DFT results

formula, symmetry, experiment, theory, remark, result
SnZr₂C MAX phase, P6₃/mmc, density = 7.2 g/cm³ (theoretical density from lattice parameters), r2SCAN+rVV10, -, density 7.25 g/cm³; energy above competing phases -16 meV/atom; cohesive energy 6.70 eV/atom; states at Fermi level 0.39 per eV per atom
KTaO₃ (100) (Pm3̄m)/SrZnF₄ (001) (I4₁/a) heterojunction, -, -, r2SCAN+rVV10 with HSE06 band edges, -, valence offset (film less substrate) 3.46 eV; conduction offset (film less substrate) -0.762 eV
Fm-3m Au(111) on P63/mmc Ti3SiC2(0001), -, -, r2SCAN+rVV10, -, work of separation 4.30 J/m²; shortest distance across 2.62 Å; contact potential 0.397 eV
SrS (100) (Fm3̄m)/BaZrO₃ (100) (Pm3̄m) heterojunction, -, -, r2SCAN+rVV10 with HSE06 band edges, -, valence offset (film less substrate) 1.85 eV; conduction offset (film less substrate) 0.588 eV
V₈N (100) (P4₂/mnm)/KNdTe₂ (101̄1) (R3̄m), -, -, r2SCAN+rVV10, this method failed a lab check: work of separation, work of separation 1.58 J/m²
GeSe on MoSi2N4, -, -, r2SCAN+rVV10, -, binding energy 18.9 meV/Å²; spacing 3.33 Å; interface dipole 0.199 eV
ThNi₂ (101̄1) (P6/mmm)/WC (101̄1) (P6̄m2), -, -, r2SCAN+rVV10, -, work of separation 3.90 J/m²; shortest distance across 1.98 Å; contact potential -0.772 eV
"MgI₂ (0001) (P3̄m1) with an Ag (111) (Fm3̄m) overlayer, coincidence cell 2", -, -, r2SCAN+rVV10 with HSE06 band edges, this method failed a lab check: a barrier's change between two metals on one substrate, electron barrier 1.06 eV; hole barrier 3.08 eV
Cd0.125Zn0.875O/ZnO on ZnO(0001), -, -, HSE06+SOC, this method failed a lab check: barrier for holes, hole barrier from the first layer into the second 0.0751 eV
LuNbO₄ (010) (C2/c)/CdS (112̄0) (P6₃mc) heterojunction, -, -, r2SCAN+rVV10 with HSE06 band edges, -, valence offset (film less substrate) -1.94 eV; conduction offset (film less substrate) 1.07 eV
CaHBr (001) (P4/nmm)/Si (100) (Fd3̄m), -, -, r2SCAN+rVV10, -, work of separation 0.310 J/m²; shortest distance across 3.63 Å; interface dipole 0.0758 eV
P63/mmc C(0001) on R-3c Ga2O3(0001), -, -, r2SCAN+rVV10, -, shortest distance across 2.89 Å; interface dipole -0.857 eV
CaWO₄ (101) (I4₁/a)/Ba₃Nb₂O₈ (011̄2) (R3̄m) heterojunction, -, -, r2SCAN+rVV10 with HSE06 band edges, -, valence offset (film less substrate) -0.0254 eV; conduction offset (film less substrate) -0.634 eV
SiB₃ (110) (Imma)/SiS₂ (010) (Ibam) heterojunction, -, -, r2SCAN+rVV10 with HSE06 band edges, -, valence offset (film less substrate) 1.59 eV; conduction offset (film less substrate) -0.0935 eV
Cd₂Ge₂As₃P, C2, -, r2SCAN+rVV10, -, energy of formation -0.14 eV per atom
"Ti₆Ge₅ (010) (Ibam)/HfMo₂ (100) (Fd3̄m), coincidence cell 2", -, -, r2SCAN+rVV10, -, work of separation 3.82 J/m²; shortest distance across 2.53 Å; contact potential 0.260 eV